First-principles data

RPBE//rev-vdW-DF2 gives Si/Ti-terminated Ti$_{5}$Si$_{3}$(0001) with adsorbed SiHCl (remark: the same calculation in rev-vdW-DF2 missed its lab check; the program warned about an electronic state) a formation energy (against SiH4(g), HCl(g) and H2(g)) of -1.80 eV.